First-principles data

Q: What does HISS give for Nb2MoCo(110) (space group Fm-3m) (8.8 Å thick layer)?
A: The net moment is 0.3 μB/atom.